First-principles data

Crystal	Case	Functional	Remark	Bader charge of C (ground state) [e]	Bader charge of C (with the core hole, counting its charge) [e]	Adsorbate's gain of Bader electrons with the core hole (which overstates the charge transfer)	Range of the initial-state C 1s shifts over the like atoms (highest less lowest) [eV]
amorphous SiO2 with 4.1 OH groups/nm²	C atom (in a molecule with no bond to the surface; bonded to 3 H and C; one of 2 alike) of intact adsorbed acetylacetone (enol), adsorption density 0.69 nm⁻²	r²SCAN on r²SCAN+rVV10 geometries	one small patch, and a learned potential made the glass; the surface is metastable, as it has a lower form	-0.01	-1.15	0.06	0.08